| formula | symmetry | method | result |
|---|---|---|---|
| HfZrTiNiPd3As4 | Pm | r2SCAN | average atomic basin volume of hafnium from Bader analysis 13.8 Å³; average atomic basin volume of zirconium from Bader analysis 13.6 Å³; average atomic basin volume of titanium from Bader analysis 10.5 Å³; average atomic basin volume of nickel from Bader analysis 13.3 Å³; average atomic basin volume of palladium from Bader analysis 18.1 Å³; average atomic basin volume of arsenic from Bader analysis 20.5 Å³ |
| Ba$_{3}$Cu$_{2}$Ga$_{9}$ | Immm, no. 71 | r2SCAN | average atomic basin volume of barium from Bader analysis 27.2 Å³; average atomic basin volume of copper from Bader analysis 16.6 Å³; average atomic basin volume of gallium from Bader analysis 21.9 Å³ |
| TiTa$_{2}$Si$_{2}$ | P4/mbm, no. 127 | r2SCAN | average atomic basin volume of titanium from Bader analysis 10.6 Å³; average atomic basin volume of tantalum from Bader analysis 16.0 Å³; average atomic basin volume of silicon from Bader analysis 17.0 Å³ |
| Na2U2PuSe6 | C2/m | r2SCAN+rVV10 | average atomic basin volume of sodium from Bader analysis 9.7 Å³; average atomic basin volume of uranium from Bader analysis 21.6 Å³; average atomic basin volume of plutonium from Bader analysis 21.6 Å³; average atomic basin volume of selenium from Bader analysis 37.8 Å³ |
| Sr$_{2}$Pd$_{3}$CuGe$_{4}$ | P$\bar{4}$m2, no. 115 | r2SCAN | average atomic basin volume of strontium from Bader analysis 18.1 Å³; average atomic basin volume of palladium from Bader analysis 21.6 Å³; average atomic basin volume of copper from Bader analysis 16.0 Å³; average atomic basin volume of germanium from Bader analysis 19.5 Å³ |
| Sc3SbP | Pmmn | r2SCAN | average atomic basin volume of scandium from Bader analysis 13.2 Å³; average atomic basin volume of antimony from Bader analysis 39.6 Å³; average atomic basin volume of phosphorus from Bader analysis 30.0 Å³ |
| Y$_{2}$PdAu | P4/mmm, no. 123 | r2SCAN | average atomic basin volume of yttrium from Bader analysis 15.6 Å³; average atomic basin volume of palladium from Bader analysis 27.9 Å³; average atomic basin volume of gold from Bader analysis 29.9 Å³ |
| Sc$_{2}$CoSi$_{2}$ | Pbam, no. 55 | r2SCAN | average atomic basin volume of scandium from Bader analysis 11.1 Å³; average atomic basin volume of cobalt from Bader analysis 17.5 Å³; average atomic basin volume of silicon from Bader analysis 19.6 Å³ |
| CrMnFeAs | F$\bar{4}$3m, no. 216 | r2SCAN | average atomic basin volume of chromium from Bader analysis 10.9 Å³; average atomic basin volume of manganese from Bader analysis 11.3 Å³; average atomic basin volume of iron from Bader analysis 11.8 Å³; average atomic basin volume of arsenic from Bader analysis 16.9 Å³ |
| GaHf4S8 | F-43m | r2SCAN | average atomic basin volume of gallium from Bader analysis 15.1 Å³; average atomic basin volume of hafnium from Bader analysis 12.7 Å³; average atomic basin volume of sulfur from Bader analysis 27.0 Å³ |
| Pd$_{2}$AgBi$_{2}$ | Immm, no. 71 | r2SCAN | average atomic basin volume of palladium from Bader analysis 18.7 Å³; average atomic basin volume of silver from Bader analysis 18.6 Å³; average atomic basin volume of bismuth from Bader analysis 24.6 Å³ |
| Hf3SnB | Cmcm | r2SCAN | average atomic basin volume of hafnium from Bader analysis 16.2 Å³; average atomic basin volume of tin from Bader analysis 29.7 Å³; average atomic basin volume of boron from Bader analysis 16.6 Å³ |
| Ti2Ni2Ga | P4/mbm | r2SCAN | average atomic basin volume of titanium from Bader analysis 9.9 Å³; average atomic basin volume of nickel from Bader analysis 15.6 Å³; average atomic basin volume of gallium from Bader analysis 17.3 Å³ |
| RhPtAgSn | F-43m | r2SCAN | average atomic basin volume of rhodium from Bader analysis 16.7 Å³; average atomic basin volume of platinum from Bader analysis 19.0 Å³; average atomic basin volume of silver from Bader analysis 14.7 Å³; average atomic basin volume of tin from Bader analysis 15.2 Å³ |
| CaNiPdP$_{2}$ | I$\bar{4}$m2, no. 119 | r2SCAN | average atomic basin volume of calcium from Bader analysis 12.4 Å³; average atomic basin volume of nickel from Bader analysis 12.7 Å³; average atomic basin volume of palladium from Bader analysis 17.0 Å³; average atomic basin volume of phosphorus from Bader analysis 17.5 Å³ |
| Ba$_{3}$Sn$_{2}$Sb$_{2}$ | C2/m, no. 12 | r2SCAN+rVV10 | average atomic basin volume of barium from Bader analysis 30.3 Å³; average atomic basin volume of tin from Bader analysis 35.9 Å³; average atomic basin volume of antimony from Bader analysis 50.6 Å³ |
| Sc3Mg12Ag | P4/mmm | r2SCAN | average atomic basin volume of scandium from Bader analysis 18.9 Å³; average atomic basin volume of magnesium from Bader analysis 20.6 Å³; average atomic basin volume of silver from Bader analysis 50.3 Å³ |
| Pd$_{8}$SnAs$_{2}$ | P$\bar{1}$, no. 2 | r2SCAN | average atomic basin volume of palladium from Bader analysis 16.1 Å³; average atomic basin volume of tin from Bader analysis 16.5 Å³; average atomic basin volume of arsenic from Bader analysis 14.5 Å³ |
| Rh$_{2}$Ir$_{3}$Pt$_{2}$ | Cmmm, no. 65 | r2SCAN | average atomic basin volume of rhodium from Bader analysis 13.4 Å³; average atomic basin volume of iridium from Bader analysis 14.3 Å³; average atomic basin volume of platinum from Bader analysis 16.5 Å³ |
| Rb$_{3}$U$_{3}$VS$_{8}$ | R$\bar{3}$m, no. 166 | r2SCAN+rVV10 | average atomic basin volume of rubidium from Bader analysis 27.9 Å³; average atomic basin volume of uranium from Bader analysis 20.2 Å³; average atomic basin volume of vanadium from Bader analysis 12.1 Å³; average atomic basin volume of sulfur from Bader analysis 31.3 Å³ |
| Th$_{2}$H$_{2}$TeS$_{2}$ | R$\bar{3}$m, no. 166 | r2SCAN+rVV10 | average atomic basin volume of thorium from Bader analysis 20.5 Å³; average atomic basin volume of hydrogen from Bader analysis 7.5 Å³; average atomic basin volume of tellurium from Bader analysis 34.2 Å³; average atomic basin volume of sulfur from Bader analysis 30.7 Å³ |
| C$_{16}$H$_{16}$BrF$_{3}$O$_{2}$ | P2$_{1}$, no. 4 | r2SCAN+rVV10 | average atomic basin volume of carbon from Bader analysis 8.7 Å³; average atomic basin volume of hydrogen from Bader analysis 6.6 Å³; average atomic basin volume of oxygen from Bader analysis 15.7 Å³; average atomic basin volume of bromine from Bader analysis 37.2 Å³; average atomic basin volume of fluorine from Bader analysis 14.2 Å³ |
| C$_{23}$H$_{15}$BrO | P2$_{1}$, no. 4 | r2SCAN+rVV10 | average atomic basin volume of carbon from Bader analysis 10.5 Å³; average atomic basin volume of hydrogen from Bader analysis 6.5 Å³; average atomic basin volume of oxygen from Bader analysis 13.3 Å³; average atomic basin volume of bromine from Bader analysis 35.4 Å³ |
| CrTaO$_{5}$ | Pnma, no. 62 | r2SCAN+U | average atomic basin volume of chromium from Bader analysis 7.9 Å³; average atomic basin volume of tantalum from Bader analysis 9.2 Å³; average atomic basin volume of oxygen from Bader analysis 17.0 Å³ |
| BaSrOTe | P4/nmm | r2SCAN+rVV10 | average atomic basin volume of barium from Bader analysis 28.7 Å³; average atomic basin volume of strontium from Bader analysis 18.4 Å³; average atomic basin volume of oxygen from Bader analysis 17.0 Å³; average atomic basin volume of tellurium from Bader analysis 52.7 Å³ |
| Ca$_{5}$LaPt$_{6}$ | Cmmm, no. 65 | r2SCAN | average atomic basin volume of calcium from Bader analysis 12.7 Å³; average atomic basin volume of lanthanum from Bader analysis 19.5 Å³; average atomic basin volume of platinum from Bader analysis 29.2 Å³ |
| CrAmO6 | C2 | r2SCAN+rVV10 | average atomic basin volume of chromium from Bader analysis 7.2 Å³; average atomic basin volume of americium from Bader analysis 14.5 Å³; average atomic basin volume of oxygen from Bader analysis 14.5 Å³ |
| Mg$_{2}$PdGa$_{3}$ | Pmm2, no. 25 | r2SCAN | average atomic basin volume of magnesium from Bader analysis 6.3 Å³; average atomic basin volume of palladium from Bader analysis 25.2 Å³; average atomic basin volume of gallium from Bader analysis 22.3 Å³ |
| SrHfTaIr2 | I-4m2 | r2SCAN | average atomic basin volume of strontium from Bader analysis 18.1 Å³; average atomic basin volume of hafnium from Bader analysis 14.9 Å³; average atomic basin volume of tantalum from Bader analysis 17.3 Å³; average atomic basin volume of iridium from Bader analysis 29.5 Å³ |
| Sn$_{5}$Te$_{4}$S | I4/mmm, no. 139 | r2SCAN+rVV10 | average atomic basin volume of tin from Bader analysis 25.3 Å³; average atomic basin volume of tellurium from Bader analysis 36.7 Å³; average atomic basin volume of sulfur from Bader analysis 29.9 Å³ |
| KPtPaSe$_{3}$ | Cmcm, no. 63 | r2SCAN+rVV10 | average atomic basin volume of potassium from Bader analysis 20.2 Å³; average atomic basin volume of platinum from Bader analysis 22.7 Å³; average atomic basin volume of protactinium from Bader analysis 19.4 Å³; average atomic basin volume of selenium from Bader analysis 29.9 Å³ |
| Cs$_{3}$In$_{2}$Cl$_{7}$ | I4/mmm, no. 139 | r2SCAN+rVV10 | average atomic basin volume of cesium from Bader analysis 39.2 Å³; average atomic basin volume of indium from Bader analysis 18.0 Å³; average atomic basin volume of chlorine from Bader analysis 33.3 Å³ |